First-principles data

- spinel GeNi2O4, 7.5 GPa: TASK largest local spin magnetic moment μ_spin 1.713 Bohr magnetons; vs experiment: GeNi2O4 (cubic, Fd-3m) at ambient pressure: ordered moment 2.2 μB (for Ni, 4.2 K)
- MoCo4Pt in F-43m, +2% biaxial strain in the (001) plane: PBEsol+DMFT largest paramagnetic-state d-shell local moment at long times 0.518 Bohr magnetons, largest instantaneous d-shell magnetic moment 1.805 Bohr magnetons, m*/m_band 1.726